First-principles data

Q: What does r²SCAN give for In_i near the a-HfO2/a-InGaZn4O7 interface (0.4 Å into the amorphous HfO2 from interface 1, bonded to 4 O at charge +3, bonded to 3 O at charge +1, Fermi level at the VBM of amorphous InGaZn4O7, against tetragonal In) (remark: one site in one model; includes a wider rearrangement of the stack; the defect moves or rebonds away from this site; not converged with the cell's size; not checked against measurements)?
A: The formation energy (charge +2) is -1.45 eV and the formation energy (charge +1) is 0.36 eV.